First-principles data

Task: estimate the SCAN+rVV10 result for SnBa4P (P4/mmm, #123).
Answer: mean density of states in a window of roughly ±0.2 eV centred on E_F 0.592 states/eV per atom

Task: estimate the DFT-r2SCAN result for a (100) film of SrInP (about 7 Å thick (on the ordered crystal's own axes), with Ca for the outermost Sr) (remark: doubtful).
Answer: mean density of states in a window of roughly ±0.2 eV centred on E_F 0.325 states/eV per atom

Task: estimate the SOGGA result for the (010) Rh2W surface (Pnma, #62) (4.3 Å thick film).
Answer: mean density of states in a window of roughly ±0.2 eV centred on E_F 1.196 states/eV per atom

Task: estimate the optB88-vdW result for a thin film exposing the (001) face of Ga2AuBa (~14 Å thick, indexed on the ordered crystal's axes).
Answer: mean density of states in a window of roughly ±0.2 eV centred on E_F 0.559 states/eV per atom